Computed values

Formula, Space group, System, observed, Method, Remark, Result
Al2Ga3P5, Imm2, -, -, r2SCAN meta-GGA, -, hole effective mass mh* harmonically averaged over directions 0.280 m_0
Y5Si3, P63/mcm, -, -, r2SCAN-L, -, mean density of states in a window of roughly ±0.4 eV centred on EF 0.595 states/eV per atom
Ba4TeSeH4, Cmmm, -, -, DFT-LDA, -, bulk elastic modulus 42 GPa
Hf2PSe2, R-3m, "substitutional Mo on the Hf site, 1-in-14 replacement", -, HSEsol, -, mean density of states in a window of roughly ±0.4 eV centred on EF 0.226 states/eV per atom
Fe8Co2Si(1 0 0), C2/m, film 13.7 angstroms in thickness, -, DFT (PBEsol), -, magnetic moment per atom 1.97 μ_B/atom
SrZn3, C2/m, "substitutional Al on the Zn site (site 3 of 3), 1-in-27 replacement", -, r2SCAN+D3(BJ), -, mean density of states in a window of roughly ±0.4 eV centred on EF 0.437 states/eV per atom
V2Pt, I4/mmm, -, -, r2SCAN meta-GGA, -, mean density of states in a window of roughly ±0.2 eV centred on EF 1.134 states/eV per atom; mean magnitude of the group velocity on the Fermi surface 2.985 10⁵ m/s
Ti2Mo8Ge3Si3, P1, "neutral Ge vacancy (next to 2 Ge and 8 Mo), 32-atom cell, from the pure elements", -, HSE06 hybrid DFT, doubtful: it includes the strain energy of another functional's geometry, energy of formation 0.95 eV
SrIrIn2, -, "thin (001)-oriented layer, ≈8 Å thick, In → Cd substitution at the outermost In sites", -, HSE06 hybrid DFT, -, calculated band gap 0.00 eV
Ni3Pd3AgBi, Amm2, -, -, r2SCAN+rVV10, -, mean density of states in a window of roughly ±0.4 eV centred on EF 0.821 states/eV per atom; DOS spin polarization near EF -50.34 %; largest local spin magnetic moment μ_spin 0.508 μ_B; mixing enthalpy with respect to P4/mmm Pd6AgBi and P4/mmm Ni6AgBi 41.54 meV per atom
Zn3Si3WO12, R3, "Li substituting for Zn, 1 in 6", -, r2SCAN meta-GGA, -, ΔE_sub 0.81 eV
tetragonal PbTiO3, P4mm, -, -, HSE06 hybrid DFT, -, calculated largest Eg near the Fermi energy 3.063 eV; calculated gap between the highest occupied and lowest unoccupied levels 3.063 eV
Mg8LaZn4, I4/mmm, "neutral missing Mg atom (12-fold site), 52-atom host supercell, chemical potentials taken from the elemental phases", -, vdW-DF2, doubtful: it includes the strain energy of another functional's geometry, energy of formation 0.68 eV
orthorhombic gadolinium aluminate, -, "substitutional Dy on the Gd site, x_Dy = 25%", -, LDA+U, -, total spin moment ms of the cell 26 μ_B; largest local spin magnetic moment μ_spin 6.862 μ_B
In2Ga3Al3P8, Pm, "Pb substituting for Al (site 2 of 3), 1 in 6", -, r2SCAN meta-GGA, -, ΔE_sub 2.63 eV
Ba3Ru2NiO9, P-3m1, "neutral Ba vacancy (site 2 of 2), 30-atom cell", -, DFT (PBEsol), "not the ground state; doubtful: the moment doesn't fit the electron count, so bands are partly filled on this k-mesh", mean density of states in a window of roughly ±0.4 eV centred on EF 0.559 states/eV per atom; DOS spin polarization near EF -13.97 %; total spin moment ms of the cell 5.551 μ_B; largest local spin magnetic moment μ_spin 1.596 μ_B
Zr2NiAsP(11-20), P63/mmc, film 5.7 angstroms in thickness, -, DFT (PBEsol), -, work function 4.18 eV
Hf4GePN2, P-6m2, "neutral O interstitial, 32-atom supercell", -, rMS-RPBEl, -, mean density of states in a window of roughly ±0.4 eV centred on EF 0.302 states/eV per atom
BaAlGe, P-6m2, -, -, DFT (PBEsol), -, mean density of states in a window of roughly ±0.4 eV centred on EF 0.525 states/eV per atom
MgAg2Cu(1 0 0), I-4m2, film 3.9 angstroms in thickness, -, r2SCAN meta-GGA, -, mean density of states in a window of roughly ±0.2 eV centred on EF 0.373 states/eV per atom
MoIr5Al4, P4/mmm, "neutral missing Mo atom, 40-atom supercell", -, HSE03, -, mean density of states in a window of roughly ±0.4 eV centred on EF 0.244 states/eV per atom
2H-YCuO2, -, "substitutional Bi on the Cu site, 1-in-8 replacement", undoped YCuO2 (phase not stated): optical gap 3.5 eV, HSE06 hybrid DFT, "doubtful: the run may have ended in a false, metastable or unconverged electronic or spin state", calculated largest Eg near the Fermi energy 1.573 eV; calculated gap between the highest occupied and lowest unoccupied levels 0.000 eV; total spin moment ms of the cell 0.500 μ_B; largest local spin magnetic moment μ_spin 0.161 μ_B
CaNiIn2, -, "thin (001)-oriented layer, ≈8 Å thick, In → Al substitution at the outermost In sites", -, AM05, -, work function 3.69 eV
La5FeAg2, Pbam, "(010) surface, 6.1 Å film", -, MS-PBEl, -, work function 2.97 eV
CaNbPd6, P4/mmm, "neutral missing Pd atom (next to 4 Nb and 8 Pd), 32-atom host supercell, chemical potentials taken from the elemental phases", -, HSE06 hybrid DFT, doubtful: it includes the strain energy of another functional's geometry, energy of formation 2.10 eV
Ge3Se2O4, P1, -, -, HSE06 hybrid DFT, -, formation enthalpy -1.16 eV per atom
HfMoN, P3m1, "substitutional C on the N site, 1-in-9 replacement", -, DFT (PBEsol), doubtful, ΔE_sub 0.98 eV
NaNpCO5, Pmn21, -, -, HSEsol, -, calculated band gap 3.80 eV
Mg2Sc3Pd3, P63/mcm, "neutral Sc vacancy, 32-atom cell, from the pure elements", -, HSE06 hybrid DFT, doubtful: it includes the strain energy of another functional's geometry, energy of formation 2.76 eV
Fe2Pd3Ni(1 0 0), C2/m, film 3.9 angstroms in thickness, -, PBEsol+DMFT, -, maximum PM-phase persistent d-shell moment 2.978 μ_B; largest instantaneous d-shell magnetic moment 3.058 μ_B
YNi4P2(0 0 1), P42/mnm, film 3.6 angstroms in thickness, -, DFT (PBEsol), -, mean density of states in a window of roughly ±0.2 eV centred on EF 0.943 states/eV per atom
SrIn2SnO6, R-3, "(11-20) surface, 11.1 Å film", -, DFT (PBEsol), -, surface energy 1.05 J m-2